Formula, Case, Theory, Remark, gas-phase electronic component of the free-energy barrier at 25 °C [kJ/mol], Continuum solvation contribution to the Gibbs energy of activation at 25 °C [kJ/mol], ZPE contribution to ΔG‡ at 25 °C [kJ/mol], Thermal enthalpy term in the activation free energy at 25 °C [kJ/mol], −TΔS‡ at 25 °C [kJ/mol]
the aqueous cleavage of the Ti-O bond of Ti(OH)F2-OTi(OH)3 (a cluster model of TiO2) by HCl, "3 further explicit waters, etchant at 1 mol/L, its parts already together, a path on which the metal first binds the new group", ωB97M-V/SMD//B3LYP-D4, "this method missed its lab check; the vibrations don't confirm a saddle; the metal has fewer neighbors than in many solids, so may react far more easily than its film; the metal may hold too few waters; ωB97M-V's barriers on metals are below measured ones; forms with a further bridge, which can be much lower, were left out", 116.9, -79.8, 5.0, -5.3, 9.8
the aqueous cleavage of the Al-Sb bond of AlCl2(H2O)-SbH2 (a cluster model of AlSb) by acid hydrolysis with H3O⁺, "3 further explicit waters, etchant at 1 mol/L, hydrolysis", ωB97M-V/SMD//B3LYP-D4, "this method missed its lab check; the metal has fewer neighbors than in many solids, so may react far more easily than its film; the metal may hold too few waters; ωB97M-V's barriers on metals are below measured ones", -67.3, 46.9, 0.3, -3.2, 63.2